{"formula": "MgTi2N3", "sg": "No. 71", "xc": "phonons alone in r2SCAN, at 300 K", "mean free path of electrons at 300 K in r2SCAN [nm]": 5.5}
{"formula": "Li3PdHF2", "sg": "No. 160", "xc": "phonons alone in r2SCAN, at 300 K", "mean free path of electrons at 300 K in r2SCAN [nm]": 6.4}
{"formula": "NbTc2Ge", "sg": "No. 225", "xc": "phonons alone in r2SCAN, at 300 K", "mean free path of electrons at 300 K in r2SCAN [nm]": 9.2}
{"formula": "BaZnAl2Si", "sg": "No. 107", "xc": "phonons alone in r2SCAN, at 300 K", "mean free path of electrons at 300 K in r2SCAN [nm]": 7.8}